Crystal, Space group, Case, Theory, Result, experimental value
TlAlO₂, "R32, rhombohedral", -, DFT (r2SCAN), density 7.36 g/cm³; energy above competing phases -13 meV/atom; cohesive energy 5.17 eV/atom, -
Fe₂Pt, "I4₁/amd, tetragonal", -, DFT (r2SCAN), magnetic moment 2.1 μB/atom, -
URh₂As₂, "P4/nmm, tetragonal", -, DFT (r2SCAN), density 10.96 g/cm³; energy above competing phases 19 meV/atom; cohesive energy 5.20 eV/atom; states at Fermi level 0.72 per eV per atom, -
KNaSc2Te4, R-3m, -, r²SCAN+rVV10, volume 30 Å³/atom, -
sulfur hexachloride, "I4̄, tetragonal", -, r²SCAN+D4, computed band gap 2.4 eV, -
Mn₄CoNiGe₄, "Pmn2₁, orthorhombic", -, DFT (r2SCAN), formation energy -0.2 eV/atom, -
Ba₃La₂Ge₃, "P6₃/mcm, hexagonal", -, DFT (r2SCAN), computed band gap 0.0 eV, -
UAu₂Al, "Pnma, orthorhombic", -, DFT (PBE), computed band gap 0.0 eV, "band gap = 0 eV (YPd2Si type, a metal, no gap)"
PbGd₂TiO₆, "Cmc2₁, orthorhombic", -, DFT (r2SCAN), formation energy -3.1 eV/atom, -
FeCrO₃(PO₄), "P2₁, monoclinic", -, r²SCAN+U, computed least direct gap 2.17 eV, -
LaRh₃Pb₂, "P6/mmm, hexagonal", -, DFT (r2SCAN), density 11.26 g/cm³; cohesive energy 4.69 eV/atom; states at Fermi level 0.40 per eV per atom, -
UMoIr₆, "P4/mmm, tetragonal", -, DFT (r2SCAN), largest atomic moment 1.14 μB; magnetisation 0.12 T; size of the spin polarisation at Fermi level 47 %; lead of parallel spins over the best other order 19 meV per magnetic atom, -
1T-ZrS2, P-3m1, -, optB86b-vdW, magnetic moment 0.0 μB/atom, -
KAgS, P63/mmc, compare: structure, PBEsol against the same structure, energy in PBEsol above the lower structure in its try's report 14 meV per atom, -
Ni₅Zn₃Al₂, "P4/mmm, tetragonal", -, DFT (r2SCAN), volume 12 Å³/atom, -
KNi₂As₂, "I4/mmm, tetragonal", -, DFT (r2SCAN), volume 20 Å³/atom, -